Computed values

## iPr-dad adsorbed on Ni/Si-terminated NiSi(010) (axes b < a < c), iPr-dad: 1,4-diisopropyl-1,4-diazabutadiene
detailed balance with unit sticking on r²SCAN+rVV10//rev-vdW-DF2 results
remark: the same calculation in rev-vdW-DF2 missed its lab check on binding energies
log10 of the thermal desorption rate constant k<sub>des</sub> in s⁻¹ at 200 °C: -19.2
log10 of the thermal desorption rate constant k<sub>des</sub> in s⁻¹ at 300 °C: -12.4
log10 of the thermal desorption rate constant k<sub>des</sub> in s⁻¹ at 400 °C: -7.6